Crystal, Symmetry, Case, Theory, Remark, Result
CoMnNi2, "P4/mmm, tetragonal", "Fe(Co) defect, dopant: Fe, 25%", LDA, -, "near-Fermi-level density of states (DOS, window half-width ≈ 0.4 eV) 1.418 states/eV per atom; spin polarization around the Fermi energy 15.84 %; net μ_spin per cell 18.96 μB; maximum site-projected spin moment 2.383 μB"
InMn3Pd4, "I4/mmm, tetragonal", -, PBEsol, -, "near-Fermi-level density of states (DOS, window half-width ≈ 0.4 eV) 0.410 states/eV per atom; maximum site-projected spin moment 3.905 μB"
WTiC2, P31m, -, LDA, -, "near-Fermi-level density of states (DOS, window half-width ≈ 0.4 eV) 0.473 states/eV per atom"
germanium monosulfide, "Imma, orthorhombic", -, LDA, -, "near-Fermi-level density of states (DOS, window half-width ≈ 0.4 eV) 0.084 states/eV per atom"
AlV3W2, "P4/mmm, tetragonal", "Tl(Al) defect, 1-in-4 replacement", PBEsol, "doubtful: the average over energy may be far from the value at the Fermi level itself, and can even change the other way", "near-Fermi-level density of states (DOS, window half-width ≈ 0.4 eV) 0.855 states/eV per atom"
Ga5Zr3, "Cmcm, orthorhombic", "Al(Ga) defect (site 1 of 3), 1-in-20 replacement", r2SCAN, -, "near-Fermi-level density of states (DOS, window half-width ≈ 0.4 eV) 0.348 states/eV per atom"
silver indium selenide, "R-3m, rhombohedral", -, HSE06, "doubtful: the average over energy may be far from the value at the Fermi level itself, and can even change the other way", "near-Fermi-level density of states (DOS, window half-width ≈ 0.4 eV) 0.221 states/eV per atom"
Ga2MgY2, "P4/mbm, tetragonal", "neutral V(Mg) defect, supercell of 30 atoms", PBEsol, -, "near-Fermi-level density of states (DOS, window half-width ≈ 0.4 eV) 0.770 states/eV per atom"